- trigonal W$_2$C (P$\bar{3}$1m), Cl bound to the W vacancy, 3 W and 5 C around the Cl atom, C of the host moved out of lattice position: r²SCAN shortest Cl-W distance 2.35 Å, shortest Cl-C distance 2.73 Å, distance of Cl from the nearest ideal W site (a vacated one) 1.00 Å, distance of Cl from the nearest vacated C site 1.9 Å